Computed values

| formula | case | functional | Hirshfeld charge on Mo [e] | Hirshfeld charge on each tert-butylimido ligand [e] | Hirshfeld fragment charge per coordinated methyl group [e] | Mo Hirshfeld spin population | Hirshfeld spin population on each tert-butylimido ligand | Hirshfeld spin population per CH3 ligand |
|---|---|---|---|---|---|---|---|---|
| gaseous Mo(NtBu)2Me2⁺ | doublet, cation of: bis(tert-butylimido)dimethylmolybdenum | ωB97X-D3(BJ) | 0.83 | 0.14 | -0.05 | -0.21 | 0.60 | 0 |